First-principles data

compound	space group	case	method	near-Fermi-level density of states (DOS, window half-width ≈ 0.4 eV) [states/eV per atom]
ordered Ta0.5Nb0.5Ru	No. 123	at a (001) biaxial strain of -0.8%	DFT-PBE	0.838